Calculated properties

Sr6NbO8 (Fm-3m) by hybrid DFT (HSE06) -> magnetization M 0.00 μ_B/atom
CoGe53 (F-43m, no. 216) by DFT (r2SCAN) -> magnetization M 0.02 μ_B/atom
CoNi (Pmma, no. 51), (111) surface by DFT (r2SCAN) -> electron work function 4.76 eV
lithium metagermanate (Cmc21, no. 36) by DFT (r2SCAN) -> density 3.50 g/cm^3, energy relative to competing phases 14 meV per atom, atomization energy per atom 4.69 eV atom⁻¹ [experiment: density 3.5 g/cm³ (single crystal, 293 K, ultrasonic velocity)]